DFT results

1. Na2CaP2O7 (sodium calcium pyrophosphate) [#2], neutral sodium vacancy (V_{Na}) (6-fold site), 48 atoms per supercell: DFT (PBEsol) average displacement of first-nearest-neighbor atoms away from the defect site 0.173 Å, maximum host-atom displacement 0.269 Å
2. Sc4CN [#12], neutral scandium vacancy (V_{Sc}) (next to 2 C and 1 N), 36 atoms per supercell: r2SCAN meta-GGA average displacement of first-nearest-neighbor atoms away from the defect site 0.184 Å, maximum host-atom displacement 0.210 Å